the reaction Ni(dmap)2* → Ni(dmap)* + dmap* on Ni/Si-terminated NiSi(010) (axes b < a < c), dmap: 1-dimethylamino-2-propoxide / harmonic transition-state theory on rev-vdW-DF2 (remark: this method missed its lab check on barriers) / log10 of the forward rate constant in s⁻¹ (200 °C) 12.2 / log10 of the forward rate constant in s⁻¹ (300 °C) 12.2 / log10 of the forward rate constant in s⁻¹ (400 °C) 12.3 / log10 of the backward rate constant in s⁻¹ (300 °C, per site at unit coverages) -5.2 / log10 of the reaction probability per collision from the gas (300 °C) 0.0
the reaction SiCl3OH* → SiCl3* + OH* on Mo/Si-terminated tetragonal MoSi2(110) / harmonic transition-state theory on RPBE//rev-vdW-DF2 / log10 of the forward rate constant in s⁻¹ (200 °C) 3.8 / log10 of the forward rate constant in s⁻¹ (300 °C) 5.3 / log10 of the forward rate constant in s⁻¹ (400 °C) 6.3 / log10 of the backward rate constant in s⁻¹ (300 °C, per site at unit coverages) 7.2 / log10 of the reaction probability per collision from the gas (300 °C) -9.6
reaction Mo((CH3)3CN)2(N(CH3)2)2* → Mo((CH3)3CN)(N(CH3)2)2* + (CH3)3CN* on Mo(321) precovered with 7.8 O per nm², slab cell with a surface area of 1.67 nm² / harmonic transition-state theory on RPBE//rev-vdW-DF2 (remark: the layer rearranges into a higher form than its reference, and a lower one may exist; it may split as it lands; may be too fast, as any rise to the separated fragments isn't counted; the reactant is unbound in this method, so this means little) / log10 of the forward rate constant in s⁻¹ (200 °C) 12.1 / log10 of the forward rate constant in s⁻¹ (300 °C) 12.5 / log10 of the forward rate constant in s⁻¹ (400 °C) 12.7
reaction Zr(CH3NCH2)(N(CH3)2)2(Cp)* → Zr(N(CH3)2)2(Cp)* + CH3NCH2* on Al-terminated D023-ZrAl3(110) / harmonic transition-state theory on rev-vdW-DF2 (remark: this method missed its lab check on barriers) / log10 of the forward rate constant in s⁻¹ (200 °C) 5.6 / log10 of the forward rate constant in s⁻¹ (300 °C) 6.8 / log10 of the forward rate constant in s⁻¹ (400 °C) 7.6 / log10 of the backward rate constant in s⁻¹ (300 °C, per site at unit coverages) 1.9
the reaction AlH3(N(CH3)3)* → AlH3* + N(CH3)3* on Al/Ni-terminated NiAl(110) precovered with 3.0 Me-amd per nm², 1.64 nm² cell, Me-amd: N,N'-dimethylacetamidinate / harmonic transition-state theory on RPBE//rev-vdW-DF2 (remark: getting through the layer probably has a higher barrier; may be too fast, as any rise to the separated fragments isn't counted; the reactant is unbound in this method, so this means little) / log10 of the forward rate constant in s⁻¹ (200 °C) -17.9 / log10 of the forward rate constant in s⁻¹ (300 °C) -13.0 / log10 of the forward rate constant in s⁻¹ (400 °C) -9.5
reaction Ir(EtCp)(cod)* → Ir(cyclo[C(CHCH3)CHCHCHCH])(cod)* + H* on Ir(111) precovered with 5.6 CO per nm², 1.61 nm² cell, cod: 1,5-cyclooctadiene / harmonic transition-state theory on r2SCAN+rVV10//rev-vdW-DF2 (remark: the same calculation in rev-vdW-DF2 missed its lab check on clean surfaces' barriers; the barrier may be too high, as the path starts above the reactants' lowest state; only an estimate, as no saddle converged; may be too fast, as any rise to the separated fragments isn't counted) / log10 of the forward rate constant in s⁻¹ (200 °C) 3.3 / log10 of the forward rate constant in s⁻¹ (300 °C) 5.0 / log10 of the forward rate constant in s⁻¹ (400 °C) 6.2
splitting of (CH3)2NNH2* into N(CH3)2* and NH2* on the (0001) face of ruthenium with preadsorbed oxygen at 9.8 × 10¹⁴ cm⁻², slab cell with a surface area of 1.02 nm² / harmonic transition-state theory on r2SCAN+rVV10//rev-vdW-DF2 (remark: the same calculation in rev-vdW-DF2 missed its lab check on clean surfaces' barriers; may be too fast, as any rise to the separated fragments isn't counted) / log10 of the forward rate constant in s⁻¹ (200 °C) 5.8 / log10 of the forward rate constant in s⁻¹ (300 °C) 7.2 / log10 of the forward rate constant in s⁻¹ (400 °C) 8.2
decomposition step of surface-bound cyclic C(CH2CH3)(SiCl2)CHCHCHCH to cyclic C(CH2CH3)(SiCl)CHCHCHCH plus adsorbed Cl on Co/Si-terminated CoSi2(110) / harmonic transition-state theory on r2SCAN+rVV10//rev-vdW-DF2 (remark: the same calculation in rev-vdW-DF2 missed its lab check on barriers) / log10 of the forward rate constant in s⁻¹ (200 °C) 9.4 / log10 of the forward rate constant in s⁻¹ (300 °C) 10.0 / log10 of the forward rate constant in s⁻¹ (400 °C) 10.5 / log10 of the backward rate constant in s⁻¹ (300 °C, per site at unit coverages) 9.6